CdHgSSe (Pmn21), (100) face, 10.6 Å slab
functional: DFT-PBEsol
surface energy σ: 0.25 J/m^2

CoAuAgSn2 (P3m1), (11-20) face, 8.7 Å slab
functional: DFT-PBEsol
calculated E_gap: 0.00 eV

Mo2Cr2CN3 (P3m1)
functional: DFT-PBEsol
DOS near EF (about ±0.4 eV): 0.473 states/eV per atom

Ti4RuAlN2 (P-6m2), (11-20) face, 4.4 Å slab
functional: DFT-r2SCAN
DOS near EF (about ±0.2 eV): 0.725 states/eV per atom

Nb3Au2 (I4/mmm), Sb substituting for Au, 1 in 10
functional: vdW-DF-cx
DOS near EF (about ±0.4 eV): 0.622 states/eV per atom

Cs2PtI6 (Fm-3m), neutral Pt interstitial, 36-atom cell
functional: DFT (LDA)
remark: doubtful
net spin magnetic moment per cell: 0.222 Bohr magnetons
maximum local spin moment: 0.029 Bohr magnetons

La2Rh (R-3m), (11-20) surface, 4.2 Å film
functional: PET-OMat-S (machine-learned potential)
surface energy σ: 0.83 J/m^2

ScInAl2N4 (P3m1), neutral In-on-Sc antisite (site 2 of 2), 48-atom cell
functional: GW (G₀W₀@r2SCAN)
calculated width of the largest electronic gap close to EF: 1.937 eV
calculated energy gap between occupied and unoccupied states: 1.937 eV

WMo (Fd-3m), (111) surface, 14.5 Å film
functional: rev-vdW-DF2
calculated E_gap: 0.00 eV

chalcopyrite lithium aluminum ditelluride, cobalt substitutional on aluminum (Co_{Al}), sublattice concentration 1/10
functional: HISS
net spin magnetic moment per cell: 4 Bohr magnetons
maximum local spin moment: 2.628 Bohr magnetons

V3Co (Pm-3n), arsenic substitutional on vanadium (As_{V}), sublattice concentration 1/24
functional: DFT-HSE06
DOS near EF (about ±0.4 eV): 0.548 states/eV per atom

Ti2Ni3 (Cmcm)
functional: MACE-MPA-0 (machine-learned potential)
cell volume per atom: 12.9 Å³/atom

YMnPt6 (P4/mmm), neutral Mn vacancy, 32-atom cell, from the pure elements
functional: DFT-HSE06
remark: doubtful: it includes the strain energy of another functional's geometry
defect formation enthalpy ΔHf: 3.13 eV

CrPS3Te, zinc substitutional on chromium (Zn_{Cr}) in a sheet, sublattice concentration 1/6
functional: DFT-HSE06
calculated width of the largest electronic gap close to EF: 1.309 eV
calculated energy gap between occupied and unoccupied states: 0.553 eV
net spin magnetic moment per cell: 14 Bohr magnetons
maximum local spin moment: 3.055 Bohr magnetons

Ga4PSb3 (R3m), In substituting for Ga (site 1 of 4), 1 in 16
functional: DFT-r2SCAN
lattice parameter along the a axis: 4.244 Å
unit-cell parameter c: 41.58 Å
average distance from the impurity site to the 4 nearest atoms: 2.682 Å
ΔV/V (per-atom volumes): 1.462 %

Rb2HgC4N4 (I41/amd), neutral carbon on the nitrogen site (C_{N}), relative to the pure elements, supercell of 44 atoms
functional: DFT-HSE06
defect formation enthalpy ΔHf: 5.15 eV

LaAuGaAl2, (100) surface slab, film thickness ca. 9 Å, Miller indices {100} referred to the underlying tetragonal lattice
functional: HSE12s
work function φ: 4.11 eV

CaMgCu (P21/c), (110) face, 8.3 Å slab
functional: MS-PBEl
work function φ: 2.81 eV

Cd4ZnS4Se (Imm2)
functional: DFT-HSE06
lattice parameter along the a axis: 4.120 Å
unit-cell edge length b: 4.121 Å
unit-cell parameter c: 29.38 Å
mass density: 4.808 g/cm^3
average nearest-neighbor distance: 2.509 Å
closest atom–atom distance: 2.397 Å

Ag2SiSe3 (P21/c), Sb substituting for Se (4-fold site), 1 in 12
functional: DFT-PBEsol
net spin magnetic moment per cell: 1 Bohr magnetons
maximum local spin moment: 0.228 Bohr magnetons

RbKMn2Cl6 (Cmmm)
functional: DFT-HSE06
calculated E_gap: 3.76 eV

MgS (P42/mnm), As substituting for S, 1 in 16
functional: LMBJ
calculated width of the largest electronic gap close to EF: 2.266 eV
calculated energy gap between occupied and unoccupied states: 1.751 eV

NbIrPb (F-43m)
functional: EV93
remark: doubtful
direction-averaged hole mass mh (harmonic mean): 0.383 m₀

PdAu12In6 (R-3)
functional: DFT-r2SCAN
heat of formation: -0.16 eV/atom